Simulation summary

[PBE] CuSn4 intermetallic, (110) thin film, t ≈ 8 Å, outermost Sn atoms replaced with Al (remark: doubtful): DOS near EF (about ±0.2 eV) = 0.369 states/eV per atom
[r2SCAN] tetragonal Mo2Cr intermetallic [I4/mmm], (110) surface, 10.9 Å thick (remark: doubtful): DOS near EF (about ±0.2 eV) = 0.778 states/eV per atom
[PBE] tetragonal WTiO4 (tungsten titanium oxide) [I-4m2], (100) surface, 5.9 Å thick: DOS near EF (about ±0.2 eV) = 0.557 states/eV per atom
[PBE] tetragonal Y2BiO2 (yttrium bismuth oxide) [I4/mmm], (100) surface, 3.9 Å thick (remark: doubtful): DOS near EF (about ±0.2 eV) = 0.410 states/eV per atom